SiMe2(NMe2)2 adsorbed on aminated monoclinic HfO2(001), with 3.8 bridging NH2 and 3.8 bridging OH per nm², coverage 0.95 per nm², intact | r²SCAN+rVV10 (remark: the surface is metastable, as it has a lower form) | shortest hydrogen bond (N-H···N, from the surface's H to the acceptor) 2.15 Å | largest change in Si-N bond length on adsorption 0.023 Å | largest change in C-N bond length on adsorption 0.012 Å